Calculations on orthorhombic Al4 In1 P5 (Imm2, orthorhombic) (+6.75% shear strain between [100] and [001]) with r²SCAN yield a lowest optical-branch frequency at the BZ center (negative for an imaginary mode) of 77.15 1/cm, an ε∞ (isotropic average) of 7.803 and a directionally averaged long-wavelength refractive index of 2.793.
With r²SCAN, we obtain for monoclinic Be1 Cd1 Se2 (Cm, monoclinic) (-2.25% biaxial strain in the (010) plane) a lowest optical-branch frequency at the BZ center (negative for an imaginary mode) of 37.56 1/cm, an ε∞ (isotropic average) of 6.147 and a directionally averaged long-wavelength refractive index of 2.479.
With HISS, we obtain for RuO2 (P42/mnm) a lowest optical-branch frequency at the BZ center (negative for an imaginary mode) of 206.5 1/cm.
With r²SCAN, we obtain for tetragonal As2 Ba2 O1 Pb2 (I4/mmm, tetragonal) (on the lattice of Ba2Ca2As2O) a lowest optical-branch frequency at the BZ center (negative for an imaginary mode) of -65.61 1/cm.
With HSE, we obtain for monoclinic Al5 P4 Sb1 (Cm, monoclinic) a lowest optical-branch frequency at the BZ center (negative for an imaginary mode) of 77.96 1/cm.
With HSE, we obtain for trigonal Ag2 As2 La1 (P-3m1, trigonal) a lowest optical-branch frequency at the BZ center (negative for an imaginary mode) of 61.42 1/cm.
Calculations on tetragonal Fe1 Hf1 Ni1 Si2 (I-4m2, tetragonal) (-1.6% uniaxial strain along [001]) with PET-OMat-S (machine-learned potential) yield a lowest optical-branch frequency at the BZ center (negative for an imaginary mode) of 131.2 1/cm.
With GGA-PBEsol, we obtain for orthorhombic Al1 As3 Ga2 In1 Sb1 (Amm2, orthorhombic) a lowest optical-branch frequency at the BZ center (negative for an imaginary mode) of 23.34 1/cm.
With r²SCAN, we obtain for monoclinic As2 B4 N1 P1 (Pm, monoclinic) a lowest optical-branch frequency at the BZ center (negative for an imaginary mode) of -184.2 1/cm.
With PET-OMAD-S (machine-learned potential), we obtain for monoclinic Cu1 S3 Sn1 Y1 (P2_1/m, monoclinic) a lowest optical-branch frequency at the BZ center (negative for an imaginary mode) of 40.27 1/cm.
Calculations on Co2Zn2Ge (P-3m1) with SevenNet-0 (machine-learned potential) yield a lowest optical-branch frequency at the BZ center (negative for an imaginary mode) of 95.26 1/cm.
Calculations on NbMoN (P4/nmm) with SevenNet-l3i5 (machine-learned potential) yield a lowest optical-branch frequency at the BZ center (negative for an imaginary mode) of 101.2 1/cm.